Computed values

According to r²SCAN, a (0001) slab of CsB₂C₁₂ (#175) has a surface energy of 0.2 J/m².

At the r²SCAN level, Mn₆Cu₂LiTe₉ (#59) shows an energy of formation of -0.5 eV per atom.